Calculated properties

r²SCAN run on amorphous InGaZnO4, O atom (bonded to 1 In, 2 Ga and 1 Zn; 2.65 Å from the defect) at an O vacancy (charge 0; the missing O was bonded to 3 In and 1 Zn; nearest metals Zn at 1.6 Å, In at 2.0 Å, In at 2.3 Å, In at 2.5 Å and Zn at 3.0 Å) (remark: such values missed their lab check; a learned potential made the glass; the sign means little, as η is near 1) finished: quadrupole coupling C_Q of ¹⁷O = -1.09 MHz, field-gradient asymmetry η = 0.90